Simulation summary

HSE06 + transition-state theory with r2SCAN prefactors predicts that O vacancy in low-density a-InGaZnO$_4$ (density 4.75 g/cm³) (structure 5, 168 atoms per cell) (remark: a learned potential made the glass; not checked against measurements; corrected for the glass's own relaxation) has an Arrhenius E$_a$ of defect diffusivity D, charge +2, 100–400 °C of 1.45 eV and a log10 of the diffusion pre-exponential factor D$_0$ in cm²/s, charge state +2, 100 to 400 °C of -1.3.